Simulation summary

TiV2CN2 (space group P63/mmc); DFT-r2SCAN; shear modulus G: 222 GPa; E-modulus: 539 GPa